Simulation summary

* RuO2 (P42/mnm), S trapped at a vacancy of O: r2SCAN+rVV10 on rescaled r2SCAN geometries (remark: not checked against measurements; run without spin, though r2SCAN would give the crystal moments) common logarithm of the vacancy content per matrix atom that puts half of the S in S–vacancy complexes at 100 °C -62.9, common logarithm of the vacancy content per matrix atom that puts half of the S in S–vacancy complexes at 400 °C -35.0, common logarithm of the vacancy content per matrix atom that puts half of the S in S–vacancy complexes at 800 °C -22.1
* ZrN (zirconium(III) nitride) (Fm-3m), one S atom captured by the N monovacancy: r2SCAN meta-GGA (remark: not checked against measurements; the lowest interstitial has a host atom off its site, which may take a high barrier to reach; in the undisturbed crystal it would dissolve less, bind to vacancies much more strongly and perhaps move faster; the small cell strains the interstitial, raising its energy) common logarithm of the vacancy content per matrix atom that puts half of the S in S–vacancy complexes at 100 °C -77.9, common logarithm of the vacancy content per matrix atom that puts half of the S in S–vacancy complexes at 400 °C -42.7, common logarithm of the vacancy content per matrix atom that puts half of the S in S–vacancy complexes at 800 °C -26.4
* Ru (elemental ruthenium) (P63/mmc), S–vacancy complex: r2SCAN meta-GGA (remark: not checked against measurements; the small cell strains the interstitial, raising its energy) common logarithm of the vacancy content per matrix atom that puts half of the S in S–vacancy complexes at 100 °C -68.5, common logarithm of the vacancy content per matrix atom that puts half of the S in S–vacancy complexes at 400 °C -38.8, common logarithm of the vacancy content per matrix atom that puts half of the S in S–vacancy complexes at 800 °C -25.1
* Ta2N (P-31m), S trapped at a vacancy of Ta: RPBE on rescaled r2SCAN geometries (remark: not checked against measurements; the lowest interstitial has a host atom off its site, which may take a high barrier to reach; in the undisturbed crystal it would dissolve less, bind to vacancies more strongly and perhaps move faster) common logarithm of the vacancy content per matrix atom that puts half of the S in S–vacancy complexes at 100 °C -38.8, common logarithm of the vacancy content per matrix atom that puts half of the S in S–vacancy complexes at 400 °C -21.9, common logarithm of the vacancy content per matrix atom that puts half of the S in S–vacancy complexes at 800 °C -14.0